Task: estimate the PET-MAD-S 1.6 (machine-learned potential) result for Sc$_{2}$Y (space group R-3m).
Answer: mean atomic volume 27.8 Å3/atom

Q: What does AM05 give for tetragonal K2ZnHgBr6 (space group #123) (P = 4.5 GPa)?
A: The mean atomic volume is 28.5 Å3/atom.

Task: estimate the PBE result for MgLa$_{12}$Fe$_{6}$ (space group Immm).
Answer: mean atomic volume 28.3 Å3/atom

Q: What does PBEsol give for ZnSnN$_{2}$ (space group R3m)?
A: The mean atomic volume is 13.5 Å3/atom.